With HSE06 + Boltzmann transport with a constant mean free path, we obtain for NbPS (Immm, no. 71) (r2SCAN-optimized geometry with lattice parameters a < b < c) (remark: the same calculation in r2SCAN missed its lab check; so anisotropic that a polycrystal's value can lie far from the mean) an apparent carrier conc. n_Hall at 295 K (from magnitude of avg. RH) of 0.737 ×10²² cm⁻³ and a 295 K Hall mobility per nm of MFP of 2.94 cm2/V·s.

With HSE06 + Boltzmann transport with a constant mean free path, we obtain for Ti₂ZrH₄ (Fd3̄m, no. 227) (cell and coordinates from the r²SCAN meta-GGA) (remark: the same calculation in r2SCAN missed its lab check; its Fermi surface is small, so slight doping could change this greatly; this method found a gap on its coarse mesh, which may be false) an apparent carrier conc. n_Hall at 295 K (from magnitude of avg. RH) of 0.813 ×10²² cm⁻³ and a 295 K Hall mobility per nm of MFP of 0.119 cm2/V·s.

With r2SCAN + Boltzmann transport with a constant mean free path, we obtain for CdTi₂ (I4/mmm, no. 139) (cell and coordinates from the r²SCAN meta-GGA) (remark: this method missed its lab check) an apparent carrier conc. n_Hall at 295 K (from magnitude of avg. RH) of 2.04 ×10²² cm⁻³ and a 295 K Hall mobility per nm of MFP of 1.58 cm2/V·s.

Calculations on Ga₃Pd₅ (Pbam, no. 55) (crystal structure from r2SCAN, cell edges c, a, b in order of increasing length) with LAK + Boltzmann transport with a constant mean free path (remark: the same calculation in r2SCAN missed its lab check) yield an apparent carrier conc. n_Hall at 295 K (from magnitude of avg. RH) of 1.84 ×10²² cm⁻³ and a 295 K Hall mobility per nm of MFP of 1.93 cm2/V·s.